First-principles data

Task: estimate the PBEsol+DMFT result for Mn$_4$ZrTiSe$_8$ in P$\bar{1}$.
Answer: theoretical band gap 0.23 eV

Q: What does PBEsol give for Ca2Ag2BiSb in Pmc21?
A: The theoretical band gap is 0.00 eV.

In experiments on bulk Au2Al (phase not stated), the band gap is 0 eV (metallic, no gap).
Task: estimate the r2SCAN+SOC result for the (001) surface plane of Au$_2$Al in Pnma (17.7 Å thick film).
Answer: theoretical band gap 0.00 eV

Task: estimate the HISS+SOC result for a sheet of NbSe2Br2 in C2/m (1 layer).
Answer: theoretical band gap 2.51 eV

Q: What does rVV10 give for a sheet of Pd2S3 in Pmmn (2 layers)?
A: The theoretical band gap is 0.20 eV.

Task: estimate the LDA result for tolovkite (IrSbS).
Answer: theoretical band gap 1.42 eV

Q: What does HSE12+SOC give for Hf2Nb2Ta3TiC8 in P1?
A: The theoretical band gap is 0.00 eV.

Task: estimate the r2SCAN+rVV10 result for the (110) surface plane of Ti$_2$CrIr in Fm$\bar{3}$m (8.6 Å thick film).
Answer: theoretical band gap 0.00 eV

Q: What does HSE06 give for a (11$\bar{2}$0)-oriented film of Mn$_2$ZnC (~8 Å thick, indexed on the ordered crystal's axes, outermost Mn replaced by Fe)?
A: The theoretical band gap is 0.00 eV.

Task: estimate the HSE06 result for CdHgSeTe in Cm.
Answer: theoretical band gap 0.24 eV

Q: What does PBEsol+DMFT give for the (101) surface plane of SrMnSb$_2$ in P4/nmm (8.1 Å thick film) (remark: not the ground state)?
A: The theoretical band gap is 0.00 eV.

Q: What does PBEsol give for BaAg$_2$Zn$_2$ in Fmmm?
A: The theoretical band gap is 0.00 eV.

Q: What does PBEsol give for PdNi3 in C2/m?
A: The theoretical band gap is 0.00 eV.

Task: estimate the PBEsol result for Mg$_4$Zn$_4$SeTe$_7$ in Pmm2.
Answer: theoretical band gap 1.28 eV

Task: estimate the HSE12s result for the (100) surface plane of LaRhGa in P4/nmm (6.4 Å thick film).
Answer: theoretical band gap 0.00 eV

Task: estimate the HSE06 result for the (010) surface plane of SnSiGe$_2$ in Pmc2$_1$ (7.1 Å thick hydrogen-passivated film).
Answer: theoretical band gap 1.18 eV

Task: estimate the PBEsol result for ZrTaIr2 in P4/mmm.
Answer: theoretical band gap 0.00 eV

Task: estimate the r2SCAN+rVV10 result for Pt$_2$Ni$_3$Si$_2$ in C2/m.
Answer: theoretical band gap 0.00 eV

Q: What does PBEsol give for Ti$_8$C$_2$N in C2/m?
A: The theoretical band gap is 0.00 eV.

Q: What does HSE12s give for SrSbO$_3$ in C2/m?
A: The theoretical band gap is 1.89 eV.

Q: What does HSE06 give for the (110) surface plane of HfAg$_4$Zn$_5$ in P4/mmm (6.5 Å thick film)?
A: The theoretical band gap is 0.00 eV.

Q: What does HISS give for the (110) surface plane of Cr$_3$CN in Cmcm (7.9 Å thick film)?
A: The theoretical band gap is 0.00 eV.

Task: estimate the HSE06 result for the (10$\bar{1}$0) surface plane of HgBi$_2$ in P$\bar{3}$m1 (15.6 Å thick film).
Answer: theoretical band gap 0.00 eV

Q: What does HSE06 give for the (10$\bar{1}$0) surface plane of Mn$_2$Co$_3$Ge in P$\bar{3}$m1 (3.5 Å thick film)?
A: The theoretical band gap is 0.00 eV.

Q: What does LDA give for a (10$\bar{1}$0)-oriented film of MgAl$_2$B$_6$ (t$_{film}$ ≈ 14 Å, surface ∥ parent {11-20}_hex)?
A: The theoretical band gap is 0.00 eV.

Q: What does HSE06 give for the (11$\bar{2}$0) surface plane of Fe$_2$Co$_3$Pd$_3$ in P3m1 (6.6 Å thick film)?
A: The theoretical band gap is 0.00 eV.

Q: What does HSE06 give for the (110) surface plane of LaYAgCu in F$\bar{4}$3m (7.6 Å thick film)?
A: The theoretical band gap is 0.00 eV.

Task: estimate the PBEsol result for the (100) surface plane of Pd$_8$SbP$_2$ in C2/m (10.6 Å thick film).
Answer: theoretical band gap 0.00 eV

Task: estimate the HSE12 result for the (100) surface plane of Li$_2$HgSiSe$_4$ in I$\bar{4}$2m (11.4 Å thick film).
Answer: theoretical band gap 2.42 eV

Q: What does HSE06 give for the (001) surface plane of ZrMoGe in Pnma (12.4 Å thick film)?
A: The theoretical band gap is 0.00 eV.

Q: What does HSE06 give for TiPdCuIn in F$\bar{4}$3m?
A: The theoretical band gap is 0.00 eV.

Task: estimate the PBEsol result for the (101) surface plane of Li$_6$S$_2$Se in I4/mmm (15.8 Å thick film).
Answer: theoretical band gap 3.21 eV